Formula & Space group & measured & Theory & Elastic Debye temperature [K] \\
\hline
cadmium telluride & - & Debye temperature 160 K (cubic) & Stillinger-Weber (force field) & 189.2 \\
ordered Si$_{0.5}$Sn$_{0.5}$ & P3m1, trigonal & - & GGA-PBEsol & 270.0 \\